formula & space group & method & largest spin moment within a sphere [μB] \\
\hline
monoclinic CsKCuCl4 & P21/m, no. 11 & r²SCAN+U+rVV10 & 0.60 \\